{"formula": "product-side complex on the gas-phase ligand-exchange pathway from Rh(C2H5)Cl2 + Zn(C2H5)2 to Rh(C2H5)2Cl + Zn(C2H5)Cl", "case": "2S+1 = 1", "xc": "ωB97X-D3(BJ)", "zinc–chlorine distance for the bond that the reaction forms [Å]": 2.26, "Zn-Cl MBO (bond formed on reaction)": 0.63}